First-principles data

Compound, Case, Method, Formation energy E_f of the defect with charge 0 for a Fermi level at the top of the valence band [eV], Formation energy E_f of the defect with charge -1 for a Fermi level at the top of the valence band [eV]
2H-WSe2, "selenium-site nitrogen (N(Se)), optimal growth conditions for forming the defect", r²SCAN+rVV10 with HSE06 band edges, 1.45, 1.74